Ca2PdCd(010) slab [No. 38], thickness t = 6.2 Å
functional: PBE
density of states within about 0.2 eV of the Fermi level: 0.488 states/eV per atom